With DFT-LDA, we obtain for Al₃P₂As [P3m1, #156] a single-crystal elastic constant C13 of 42.88 GPa, a single-crystal elastic constant C33 of 165.4 GPa, a single-crystal elastic constant C44 of 41.38 GPa, a VRH Poisson's ratio of 0.263, a Vickers hardness (empirical model) of 7.101 GPa and a v_L (polycrystal) of 7.098 km/s.
With DFT (PBE), we obtain for Al3As2P [P3m1] a single-crystal elastic constant C13 of 35.90 GPa, a single-crystal elastic constant C33 of 144.8 GPa, a single-crystal elastic constant C44 of 37.20 GPa, a VRH Poisson's ratio of 0.256, a Vickers hardness (empirical model) of 6.359 GPa and a v_L (polycrystal) of 6.327 km/s.
Calculations on gamma titanium aluminide with DFT (PBE) yield a single-crystal elastic constant C13 of 85.06 GPa, a single-crystal elastic constant C33 of 171.0 GPa, a single-crystal elastic constant C44 of 112.3 GPa, a VRH Poisson's ratio of 0.249, a v_L (polycrystal) of 7.358 km/s and an aggregate shear-wave velocity V_S of 4.254 km/s. In experiments on TiAl (γ, P4/mmm), the Poisson's ratio is 0.238.
With DFT (PBE), we obtain for Cs₂NaI₃ [P3̄m1, #164] a single-crystal elastic constant C13 of 8.44 GPa, a single-crystal elastic constant C33 of 18.44 GPa and a single-crystal elastic constant C44 of 7.60 GPa.